{"formula": "MnCo3Pt2Ni2 intermetallic", "sg": "C2/m, No. 12", "xc": "PBEsol", "remark": "doubtful", "mixing energy relative to Co2PtNi and Mn2PtNi in the Cmmm structure [meV per atom]": -23.23}
{"formula": "MnCoPtNi intermetallic", "sg": "Imma, No. 74", "xc": "PBE", "remark": "doubtful: it includes the strain energy of another functional's geometry", "mixing energy relative to Co2PtNi and Mn2PtNi in the Cmmm structure [meV per atom]": 0.980}